Simulation summary

r²SCAN+rVV10 predicts that a free-standing (001) film of 6 cation layers cut from polar orthorhombic (Pca21) HfO2 (polar axis c, 1×2 cell, with 2 × (OH⁻ added on the positive face and H⁺ added on the negative face), doped with 2 Sc for Hf and 1 O vacancy per 52 Å² cell, dopants in the middle layers) (remark: not checked against measurements) has a solution energy (taking up bixbyite Sc2O3 and giving off monoclinic HfO2) of 0.098 eV per Sc.